## Mo4Rh8Co3Ni (Cm)
r²SCAN results
remark: doubtful
average volume per atom: 13.4 A^3/atom

## La3Y2LuO9 (P3m1), (10-10) biaxial strain, ε = -2.25%
r²SCAN results
average volume per atom: 14.6 A^3/atom